Simulation summary

We ran r2SCAN+U on CrBe₂F₇ [Imma, #74] and found that its formation energy is -3.3 eV/atom. When HgRbCs₂F₅ [I4/mcm, #140] is calculated with r2SCAN, the formation energy is -2.4 eV/atom. We ran r2SCAN on PtYAs [P6̄2m, #189] and found that its formation energy is -1.3 eV/atom. When Cs₃BP₂ [C2/c, #15] is calculated with r2SCAN+rVV10, the formation energy is -0.6 eV/atom. When GaSrSiH [P6₃mc, #186] is calculated with r2SCAN, the formation energy is -0.4 eV/atom. We ran r2SCAN on Lu3Au3Sb4 [I-43d] and found that its formation energy is -0.8 eV/atom. When Rb₂CrCl₄ (dirubidium chromium tetrachloride) [I4/mmm, #139] is calculated with r2SCAN+rVV10, the formation energy is -1.9 eV/atom. When NiCs₂SbP [P2₁/m, #11] is calculated with r2SCAN, the formation energy is -0.5 eV/atom.